Calculated properties

DFT-HSE06 predicts that substitutional magnesium on the aluminum site (MgAl) in MnAl (manganese aluminum) (space group Pm-3m) (sublattice concentration 1/16) has a density of states within about 0.4 eV of the Fermi energy of 0.311 states/eV per atom, a spin polarization P close to the Fermi level of -48.02 %, a net spin magnetic moment per cell of 59.79 μ_B and a maximum atom-resolved spin moment of 3.963 μ_B.
DFT-PBEsol gives Si substituting for B (site 5 of 7) in B7N5P2 (space group R3m) (14.3% Si) a density of states within about 0.4 eV of the Fermi energy of 0.111 states/eV per atom.
DFT-PBEsol gives Al2GaNi3Zn (space group C2/m) an E_f of -0.43 eV/atom.
DFT-r2SCAN predicts that neutral antisite selenium on the chromium sublattice (SeCr) (site 1 of 3) in Cr5Se8Tl (space group C2/m) (28-atom simulation cell, with respect to the elemental phases) has a defect formation energy of 3.62 eV.
WC gives the (101) surface of NbAu2Zn3 (space group P4/mmm) (5.5 Å film) (remark: doubtful: it includes the strain energy of another functional's geometry) a surface energy σ of 1.80 J/m².
rVV10 gives substitutional tantalum on the niobium site (TaNb) (8-fold site) in Nb5Se2 (space group I4/mmm) (sublattice concentration 1/25) a density of states within about 0.4 eV of the Fermi energy of 0.768 states/eV per atom.
mBEEF gives the (11-20) facet of MgPbSe2 (space group R3m) (12.0 Å thick layer) an E_vac − E_VBM of 5.10 eV.
DFT-PBEsol predicts that the (100) facet of BaCrO4 (barium chromate) (space group I4_1/amd) (3.9 Å thick layer) has an E_vac − E_VBM of 6.80 eV.
DFT (LDA) predicts that substitutional sodium on the tantalum site (NaTa) in ZnTa2O6 (zinc tantalate) (space group P4_2/mnm) (sublattice concentration 1/8) (remark: doubtful: the moment doesn't fit the electron count, so bands are partly filled on this k-mesh) has a net spin magnetic moment per cell of 1.632 μ_B and a maximum atom-resolved spin moment of 0.393 μ_B.
DFT (LDA) gives a neutral missing arsenic atom (VAs) (site 3 of 3) in Al5As5GaP (space group R3) (24-atom host supercell) (remark: doubtful) a net spin magnetic moment per cell of 0.388 μ_B and a maximum atom-resolved spin moment of 0.045 μ_B.
DFT-r2SCAN predicts that Al5NbRh4 (space group P4/mmm) has a density of states within about 0.4 eV of the Fermi energy of 0.326 states/eV per atom.
r2SCAN+D3(BJ) predicts that AtPoRh (space group C2/m) has an average spacing between adjacent layers of 6.209 angstrom.